We ran transition-state theory on optB88-vdW//r2SCAN+rVV10 on the reaction O-H* + HfCl4 → O-HfCl3* + HCl at a full inhibitor layer of bis(dimethylamino)dimethylsilane (bound by SiMe2(NMe2)2 + H* → SiC4H12N* + C2H7N; 2.0 per nm²) on β-Si3N4(0001) with 6.0 OH/nm² and 6.0 NH/nm² (1.50 nm² slab cell, gas phase at 10 Pa) (remark: not checked against measurements; the slab has a lower form; with estimated vibrations) and found that its log10 of net reaction events per site per second at 150 °C, disregarding competing reactions is -7.8, its log10 of net reaction events per site per second at 250 °C, disregarding competing reactions is -6.5 and its log10 of net reaction events per site per second at 350 °C, disregarding competing reactions is -5.7.